Computed values

At the HSE06@PBE level, a neutral Ga antisite on the In site (site 1 of 3) in AlGa4In3P8 [Pm] (supercell of 32 atoms) shows a computed largest energy gap near the Fermi level of 1.794 eV and a computed energy gap between occupied and unoccupied states of 1.794 eV.

According to DFT (r2SCAN), Fe replacing Sb (site 2 of 3) in hexagonal Sb2Te [P-3m1] (site fraction 1/24) (remark: doubtful: it includes the strain energy of another functional's geometry) has an energy of substitution of 0.31 eV.

According to BEEF-vdW, a neutral In vacancy (site 2 of 3) in Ga5In3TeSe7 [P3m1] (48-atom simulation cell, with respect to the elemental phases) (remark: doubtful: it includes the strain energy of another functional's geometry) has an E_form of 1.51 eV.

At the MACE-MPA-0+D3(BJ) (machine-learned potential) level, In3BiSe6 [P21/m] shows a Voigt–Reuss–Hill shear modulus of 13.56 GPa, a Young's modulus E in the Hill approximation of 35.49 GPa, a polycrystalline Poisson's ratio ν (Hill average) of 0.308, a longitudinal sound velocity vl (polycrystalline) of 2.763 km s⁻¹, a transverse elastic wave velocity in the polycrystal of 1.454 km s⁻¹ and a θD^el of 162.2 K.